Simulation summary

1. (100) surface of HfF4, ligand transfer F* + Si(CH3)4 → CH3* + SiF(CH3)3, which hands CH3 to a top Hf atom (originally bonded to 6 F), 1.52 nm² slab cell: r²SCAN+rVV10 carbon-hafnium distance in the transition-state geometry, for the bond that forms 2.29 Å, silicon-fluorine distance in the transition-state geometry, for the bond that forms 2.06 Å, Si-C separation at the saddle point (bond broken in the reaction) 2.57 Å, F-Hf separation at the saddle point (bond broken in the reaction) 1.98 Å, lower bound on the imaginary frequency of the first-order saddle point 189 cm^-1
2. surface-fluorinated monoclinic HfO2(-111) (F coverage: 18.3 atoms/nm²), ligand transfer F* + AlCl(CH3)2 → CH3* + AlFCl(CH3), which hands CH3 to a top Hf atom (originally bonded to 5 F and 3 O; already with 2 CH3 in place of as many F), 1.31 nm² slab cell: r²SCAN+rVV10 (remark: the starting surface has a lower form; the surface is metastable, as it has a lower form) carbon-hafnium distance in the transition-state geometry, for the bond that forms 2.26 Å, aluminum-fluorine distance in the transition-state geometry, for the bond that forms 1.76 Å, Al-C separation at the saddle point (bond broken in the reaction) 2.42 Å, lower bound on the imaginary frequency of the first-order saddle point 44 cm^-1